Computed values

According to HISS, substitutional Nb on the Hf site (NbHf) in monoclinic HfO$_2$ in P2$_1$/c, No. 14 (total magnetization (μB): 0 for q = +1, 1 for q = 0) (remark: the host also self-traps holes; such values missed their lab check) has a vertical PL energy, valence band hole captured by the defect at q = 0 of 3.12 eV and a vertical photoionisation energy for hole release from charge state +1 of 5.14 eV.
At the DFT-HSE06 level, interstitial O in alpha-quartz SiO2 in P3221 (net spin 1 μB at charge -1 and 0 μB at charge -2, in a metastable form at charge -1) (remark: such energies were too low in their lab check) shows a classical (Franck-Condon) emission energy for radiative electron capture at charge -1 of 1.14 eV, a vertical defect-to-conduction-band transition energy, initial charge -2 of 5.29 eV, a vertical PL energy, valence band hole captured by the defect at q = -2 of 2.54 eV and a vertical photoionisation energy for hole release from charge state -1 of 6.68 eV.
At the HISS level, a technetium dopant on a gallium site in beta-Ga2O3 in C2/m (Ga site surrounded by 6 O atoms averaging 2.00 Å away, m_tot(q = +2) = 2 μB, m_tot(q = +1) = 3 μB) (remark: such values missed their lab check) shows a classical (Franck-Condon) emission energy for radiative electron capture at charge +2 of 3.17 eV and a vertical defect-to-conduction-band transition energy, initial charge +1 of 5.33 eV.
At the DFT-r2SCAN level, substitutional Pt on the Si site (PtSi) in 4H-SiC (at the h site of Si, total magnetic moment 2 μ_B for q = 0 and 3 μ_B for q = -1) (remark: the spin is unsure; such energies were too low in their lab check) shows a classical (Franck-Condon) emission energy for radiative electron capture at charge 0 of 0.94 eV, a vertical defect-to-conduction-band transition energy, initial charge -1 of 1.48 eV, a vertical PL energy, valence band hole captured by the defect at q = -1 of 1.13 eV and a vertical photoionisation energy for hole release from charge state 0 of 1.67 eV.
According to HISS, substitutional Pd on the Si site (PdSi) in β-Si$_3$N$_4$ (total magnetization (μB): 2 for q = -2, 1 for q = -3) (remark: such values missed their lab check) has a classical (Franck-Condon) emission energy for radiative electron capture at charge -2 of 1.15 eV, a vertical defect-to-conduction-band transition energy, initial charge -3 of 2.93 eV, a vertical PL energy, valence band hole captured by the defect at q = -3 of 3.70 eV and a vertical photoionisation energy for hole release from charge state -2 of 5.48 eV.
According to HISS, the divacancy (VSi–VSi) in diamond cubic Si in Fd-3m, No. 227 (total magnetization (μB): 0 for q = 0, 1 for q = -1) (remark: may be a broken-symmetry spin state; the spin is unsure; such values missed their lab check) has a classical (Franck-Condon) emission energy for radiative electron capture at charge 0 of 0.18 eV, a vertical defect-to-conduction-band transition energy, initial charge -1 of 0.65 eV, a vertical PL energy, valence band hole captured by the defect at q = -1 of 0.77 eV and a vertical photoionisation energy for hole release from charge state 0 of 1.24 eV.
According to HISS, substitutional P on the O site (PO) in alpha-Al$_2$O$_3$ (total magnetization (μB): 1 for q = +4, 0 for q = +3) (remark: it has rearranged away from the named sites; an unsure charge correction; such values missed their lab check) has a classical (Franck-Condon) emission energy for radiative electron capture at charge +4 of 3.91 eV, a vertical defect-to-conduction-band transition energy, initial charge +3 of 7.61 eV, a vertical PL energy, valence band hole captured by the defect at q = +3 of 1.84 eV and a vertical photoionisation energy for hole release from charge state +4 of 5.54 eV.
At the DFT-HSE06 level, substitutional Rh on the Ga site (RhGa) in ZnGaInO$_4$ in P2/m, No. 10 (no cation disorder, net spin moment per supercell 0 μB in charge state +2 and 1 μB in charge state +1) (remark: such energies were too low in their lab check) shows a classical (Franck-Condon) emission energy for radiative electron capture at charge +2 of 1.21 eV and a vertical photoionisation energy for hole release from charge state +2 of 1.81 eV.
According to DFT-r2SCAN, substitutional Sn on the Zn site (SnZn) in zinc-blende ZnS (total magnetization (μB): 1 for q = +1, 0 for q = 0) (remark: such energies were too low in their lab check) has a classical (Franck-Condon) emission energy for radiative electron capture at charge +1 of 0.80 eV, a vertical defect-to-conduction-band transition energy, initial charge 0 of 1.85 eV, a vertical PL energy, valence band hole captured by the defect at q = 0 of 0.86 eV and a vertical photoionisation energy for hole release from charge state +1 of 1.91 eV.
According to DD-r²SCAN, Ge on N's site in wurtzite GaN in P63mc (net spin 0 μB at charge +5 and 1 μB at charge +4, in a metastable form at charge +4) (remark: it has rearranged away from the named sites; the same atoms are lower as another defect; one charge is never the lowest (negative U); an unsure charge correction; such values missed their lab check) has a classical (Franck-Condon) emission energy for radiative electron capture at charge +5 of 1.20 eV and a vertical photoionisation energy for hole release from charge state +5 of 2.49 eV.
At the DD-r²SCAN level, substitutional Co on the Hf site (CoHf) in ordered Hf$_{0.5}$Zr$_{0.5}$O$_2$ in Pc, No. 7 (spin-polarized, total moment 4 μB at charge state +1 and 5 μB at charge state 0, not the lowest-energy structure but a metastable one at charge state +1) (remark: the same atoms are lower as another defect; may be a broken-symmetry spin state; such values missed their lab check) shows a classical (Franck-Condon) emission energy for radiative electron capture at charge +1 of 4.26 eV.
According to DFT-HSE06, Bi on Ge's site next to a vacancy of Ge in diamond-cubic Ge in Fd-3m (net spin 2 μB at charge -1 and 1 μB at charge -2) (remark: the spin is unsure; depends on the cell's size; such energies were too low in their lab check) has a classical (Franck-Condon) emission energy for radiative electron capture at charge -1 of 0.36 eV, a vertical defect-to-conduction-band transition energy, initial charge -2 of 0.46 eV, a vertical PL energy, valence band hole captured by the defect at q = -2 of 0.33 eV and a vertical photoionisation energy for hole release from charge state -1 of 0.43 eV.
At the HISS level, substitutional In on the Zr site (InZr) in monoclinic ZrO$_2$ (total magnetization (μB): 2 for q = +1, 1 for q = 0) (remark: the same atoms are lower as another defect; such values missed their lab check) shows a classical (Franck-Condon) emission energy for radiative electron capture at charge +1 of 3.80 eV.
According to DFT-r2SCAN, In on the As site (InAs) in CuAu-I ordered In$_{0.5}$Ga$_{0.5}$As (total magnetization (μB): 1 for q = +1, 0 for q = 0) (remark: such energies were too low in their lab check) has a classical (Franck-Condon) emission energy for radiative electron capture at charge +1 of 0.05 eV and a vertical photoionisation energy for hole release from charge state +1 of 0.25 eV.